Relaxed structures from a DFT study of B on C's site next to Sn on C's site in C (Fd-3m)

They can include metastable forms, forms that only their symmetry keeps from distorting, and reference structures, such as a clean host or a free molecule. Many lattices were held, and may come from another functional. Learned potentials proposed many of the starting structures, and made any amorphous part.

A supercell with the defect (1 B, 214 C and 1 Sn atoms, charge +1), relaxed in r2SCAN:
216
Lattice="0 0 10.6793 0 -10.6793 0 10.6793 0 0" pbc="T T T"
C 0.442 -10.235 0.442
C 4.01 -10.231 0.444
C 7.565 -10.235 0.442
C 2.223 -8.464 0.446
C 5.799 -8.469 0.449
C 9.319 -8.481 0.44
C 0.374 -6.745 0.417
C 7.561 -6.68 0.445
C 5.794 -4.893 0.446
C 9.332 -4.898 0.441
C 0.41 -3.08 0.383
C 7.565 -3.112 0.442
C 4.075 -3.044 0.417
C 2.229 -1.322 0.441
C 5.811 -1.31 0.44
C 9.33 -1.321 0.434
C 4.042 -6.712 0.471
Sn 2.159 -4.829 0.51
C 6.682 -9.352 1.336
C 10.228 -9.352 1.334
C 3.119 -9.349 1.338
C 1.334 -7.586 1.336
C 4.926 -7.596 1.341
C 8.444 -7.578 1.335
C 6.68 -5.789 1.338
C 10.202 -5.812 1.331
C 4.916 -4.004 1.336
C 8.448 -4.006 1.333
C 3.142 -2.193 1.331
C 6.682 -2.219 1.334
C 10.197 -2.188 1.346
C 1.336 -0.438 1.333
C 4.908 -0.434 1.335
C 8.449 -0.44 1.334
C 3.282 -5.952 1.548
B 0.998 -3.668 1.672
C 2.227 -10.235 2.228
C 5.792 -10.234 2.228
C 9.341 -10.235 2.226
C 0.442 -8.464 2.227
C 4.014 -8.473 2.237
C 7.565 -8.462 2.227
C 5.803 -6.684 2.237
C 9.33 -6.691 2.226
C 7.565 -4.897 2.227
C 5.795 -3.112 2.227
C 9.323 -3.108 2.231
C 0.439 -1.314 2.231
C 4.021 -1.321 2.226
C 7.565 -1.332 2.225
C 2.252 -6.745 2.295
C 0.41 -4.956 2.259
C 4.075 -4.922 2.295
C 2.285 -3.079 2.26
C 1.336 -9.352 3.121
C 4.903 -9.352 3.121
C 8.454 -9.347 3.116
C 6.682 -7.572 3.121
C 10.233 -7.573 3.116
C 1.339 -5.812 3.147
C 8.45 -5.792 3.117
C 3.142 -4.009 3.146
C 6.682 -4.005 3.121
C 4.903 -2.223 3.116
C 8.446 -2.219 3.12
C 3.122 -0.44 3.117
C 6.677 -0.445 3.116
C 10.228 -0.437 3.12
C 3.119 -7.615 3.164
C 4.945 -5.789 3.164
C 10.197 -3.993 3.151
C 1.323 -2.188 3.152
C 0.444 -10.235 4.007
C 4.011 -10.237 4.01
C 7.566 -10.236 4.006
C 2.229 -8.481 4.03
C 5.789 -8.458 4.01
C 9.344 -8.46 4.005
C 0.444 -6.691 4.019
C 4.017 -6.687 4.028
C 7.567 -6.681 4.01
C 2.229 -4.898 4.017
C 5.811 -4.899 4.03
C 9.33 -4.905 4.019
C 0.439 -3.108 4.026
C 4.021 -3.114 4.019
C 7.565 -3.114 4.007
C 2.235 -1.321 4.019
C 5.79 -1.334 4.005
C 9.343 -1.333 4.006
C 3.117 -9.355 4.906
C 6.676 -9.346 4.896
C 10.233 -9.347 4.895
C 1.335 -7.578 4.905
C 4.901 -7.571 4.907
C 8.454 -7.569 4.894
C 3.121 -5.79 4.905
C 6.685 -5.787 4.906
C 10.231 -5.792 4.899
C 1.336 -4.006 4.901
C 4.908 -4.005 4.905
C 8.449 -4.005 4.899
C 3.122 -2.222 4.899
C 6.677 -2.223 4.895
C 10.228 -2.219 4.903
C 1.335 -0.44 4.899
C 4.9 -0.445 4.894
C 8.454 -0.444 4.895
C 2.227 -10.235 5.784
C 5.787 -10.234 5.785
C 9.343 -10.236 5.783
C 0.442 -8.462 5.784
C 4.008 -8.458 5.791
C 7.564 -8.457 5.785
C 2.225 -6.68 5.788
C 5.788 -6.678 5.79
C 9.339 -6.681 5.782
C 0.442 -4.897 5.783
C 4.01 -4.895 5.788
C 7.565 -4.897 5.783
C 2.227 -3.112 5.784
C 5.792 -3.112 5.784
C 9.341 -3.114 5.784
C 0.444 -1.332 5.784
C 4.011 -1.329 5.782
C 7.566 -1.334 5.783
C 1.334 -9.352 6.667
C 4.896 -9.342 6.676
C 8.452 -9.346 6.672
C 3.114 -7.568 6.676
C 6.673 -7.566 6.676
C 10.228 -7.572 6.667
C 1.332 -5.789 6.669
C 4.898 -5.784 6.676
C 8.442 -5.787 6.663
C 3.119 -4.001 6.669
C 6.682 -4.004 6.667
C 10.228 -4.005 6.667
C 1.336 -2.218 6.667
C 4.903 -2.218 6.667
C 8.454 -2.223 6.672
C 3.117 -0.433 6.663
C 6.676 -0.443 6.672
C 10.233 -0.445 6.672
C 2.221 -8.469 7.55
C 0.433 -6.684 7.546
C 5.799 -4.891 7.549
C 9.319 -4.899 7.538
C 4.014 -3.102 7.545
C 2.229 -1.309 7.537
C 0.442 -10.234 7.557
C 4.008 -10.228 7.561
C 7.564 -10.234 7.562
C 5.783 -8.453 7.566
C 9.339 -8.458 7.56
C 4.003 -6.673 7.566
C 7.558 -6.678 7.561
C 2.223 -4.893 7.555
C 0.442 -3.112 7.554
C 7.565 -3.112 7.557
C 5.789 -1.329 7.56
C 9.344 -1.334 7.559
C 10.228 -9.352 8.446
C 1.328 -7.596 8.422
C 8.442 -7.571 8.448
C 3.107 -5.777 8.449
C 10.185 -5.789 8.404
C 1.334 -4.003 8.433
C 4.926 -3.998 8.422
C 8.444 -4.005 8.441
C 3.119 -2.175 8.404
C 6.682 -2.218 8.446
C 10.233 -2.223 8.446
C 1.335 -0.434 8.441
C 4.901 -0.432 8.448
C 8.454 -0.445 8.449
C 3.115 -9.343 8.451
C 6.673 -9.342 8.453
C 4.891 -7.561 8.458
C 6.673 -5.784 8.451
C 2.225 -10.231 9.339
C 5.788 -10.228 9.341
C 9.339 -10.236 9.338
C 0.433 -8.473 9.335
C 4.003 -8.452 9.346
C 7.558 -8.458 9.341
C 2.199 -6.712 9.307
C 5.783 -6.673 9.346
C 9.321 -6.687 9.332
C 0.374 -4.922 9.274
C 4.042 -4.868 9.306
C 7.561 -4.895 9.339
C 5.803 -3.103 9.335
C 9.33 -3.114 9.328
C 2.252 -3.044 9.274
C 0.444 -1.321 9.327
C 4.017 -1.312 9.332
C 7.567 -1.329 9.338
C 1.122 -5.952 10.067
C 3.281 -3.792 10.067
C 8.442 -9.355 10.232
C 1.332 -9.35 10.23
C 4.898 -9.343 10.234
C 3.107 -7.57 10.242
C 6.673 -7.568 10.235
C 10.185 -7.615 10.229
C 4.9 -5.777 10.242
C 8.444 -5.79 10.228
C 6.68 -4.001 10.23
C 10.202 -4.009 10.207
C 1.339 -2.193 10.207
C 4.945 -2.176 10.229
C 8.45 -2.222 10.227
C 3.121 -0.434 10.228
C 6.685 -0.433 10.232
C 10.231 -0.44 10.227
